DFT results

At the HSE06 on r²SCAN geometries level, the recoil ejection of F from the surface of Si(100)-(2×1), with one OH and one H on each dimer, and every OH on the same side of the row, then modified (OH replaced by F: 2.5 per nm²) (kick along the outward normal to the F atom, which has 1 F-Si bond to the surface and lies 0.60 Å below the highest atom, 1.18 nm² cell at 0 K) (remark: the same calculation in r2SCAN missed its lab check on differences between elements' cohesive energies) shows a rigid dissociation energy for loss of neutral F (no atoms relaxed) of 5.68 eV. At the r2SCAN level, an In atom (neighbours O at 2.07, 2.16, 2.20 and 2.59 Å; nearest metal Zn at 3.30 Å; 2.13 Å from the defect) with the most spin in its sphere at an O vacancy holding two H (charge +1; as H2; the missing O was bonded to 1 In, 1 Ga and 1 Zn; nearest metals In at 2.1 Å, Zn at 2.4 Å, Zn at 2.9 Å, Ga at 3.0 Å and Ga at 3.2 Å) in amorphous InGaZnO4 generated with a cooling rate of 3 K/ps (remark: not checked against measurements; a learned potential made the glass; it may ionize in a larger cell; this method's Ga and In couplings were 30 to 70% too small in two measured radicals; the isotropic part lacks core polarization; this form is never the stable one in HSE06) shows an isotropic hyperfine constant A_iso of ¹¹⁵In of 6491 MHz, a smallest-magnitude principal value of the ¹¹⁵In hyperfine tensor of 6410 MHz, a ¹¹⁵In A-tensor principal value (middle by absolute value) of 6414 MHz and a largest-magnitude eigenvalue of the In-115 hyperfine matrix of 6648 MHz. According to DD-r²SCAN, a complex of a substitutional nitrogen impurity at the oxygen site and a copper interstitial (N_O–Cu_i) in α-quartz SiO2 (P3_221, #154) (minimum-energy configuration at every charge state) (remark: not checked against measurements) has an E(+2/+1) - E_VBM of 2.48 eV, a pressure coefficient of the (+2/+1) charge transition level with respect to the valence band edge of 53 meV/GPa and a pressure coefficient of the (+2/+1) transition level relative to the conduction band, as depth below the CBM of 76 meV/GPa. According to ωB97M(2)//PBE0-D3(BJ), the gas-phase reaction HfCp2(NEtMe)2 → HfCp2(NEtMe) + NEtMe (remark: not checked against measurements) has a bond strength as the dissociation enthalpy at T = 298 K of 323.9 kJ mol⁻¹. At the LAK level, an O vacancy in an Mo(110)/monoclinic HfO2(010)/Mo(110) stack with 5.6 more O per nm² (1.9 Å from the outermost electrode layer at interface 1, site with 2 Hf + 1 Mo nearest neighbours, areal density 9.4×10¹³ cm⁻²) (remark: one site in one model) shows an electron transfer to the electrode from the defect (QTAIM/Bader), number of electrons of 0.84. At the PBEsol on r²SCAN geometries level, Pt on Si's site in TaSi2 (P6222) (remark: not checked against measurements) shows a Pt impurity formation energy, referenced to bulk Pt and bulk Si of 0.58 eV. According to optB88-vdW//r²SCAN+rVV10, the reaction HfCl4 → HfCl3* + Cl* at a full inhibitor layer of aniline (bound by aniline → C6H6N* + ½ H2; 3.9 per nm²) on clean Cu(100) (A = 1.01 nm² per cell) (remark: not checked against measurements; the inhibitors move aside, over an unknown barrier; the top may be a constrained point on the way into the layer) has an energy of the transition state with respect to the separated reactants of 0.17 eV, a barrier height measured from the adsorbed state of 0.91 eV and a shift of the transition-state energy by the inhibitor, inhibited less uninhibited surface, each at its best site of 1.02 eV. At the r²SCAN+rVV10 level, non-polar orthorhombic (Pbcn) HfO2 with C on 3.12% of the cation sites (stress-free, one quasi-random Hf31CO64 cell) (remark: not checked against measurements) shows a min(apc, bpc, cpc) of 4.886 Å, an intermediate pseudocubic lattice constant of 5.197 Å and a longest cell edge in the pseudocubic setting of 5.720 Å. At the rev-vdW-DF2 level, MoO2(CH3C(O)CC(CH3)O)(acac) adsorbed on Mo(110) (acac: acetylacetonate) (remark: this method missed its lab check; close to its periodic image, so may depend on the cell's size) shows an E_f (vs. Mo(s), CH4(g), H2O(g), H2(g)) of 3.82 eV. At the HSE06 + Boltzmann transport with a constant mean free path level, CsCl-type LuRh (r²SCAN geometry) (remark: the same calculation in r2SCAN missed its lab check; the mean Hall coefficient's sign depends on the scattering that is assumed) shows a 295 K ordinary Hall coeff. (low field, − for electrons, + for holes) of 0.521 ×10⁻¹⁰ m³/C. According to scalar-relativistic r²SCAN, an isolated pair of neutral As and Bi atoms (lowest electronic state found, spin-unrestricted) has a S² expectation value at an internuclear distance of 0.8 Å of 0.00, a S² expectation value at an internuclear distance of 0.9 Å of 0.00, a S² expectation value at an internuclear distance of 1 Å of 0.00, a S² expectation value at an internuclear distance of 1.1 Å of 0.00, a S² expectation value at an internuclear distance of 1.2 Å of 0.00 and a S² expectation value at an internuclear distance of 1.3 Å of 0.00. At the r²SCAN+rVV10 level, one Mo atom on free-standing monolayer 1H-MoS2 with two neighbouring S vacancies in the upper face (at the transition state for passing through) shows an out-of-plane position relative to the sheet center plane of 0.55 Å, a Mo Bader charge of 0.66 e, a Hirshfeld spin population of Mo, N↑ − N↓ of 0.81 μ_B, a net spin magnetization of 2 μ_B, a d_min(Mo–S) of 2.37 Å and a closest Mo-Mo contact of 2.44 Å.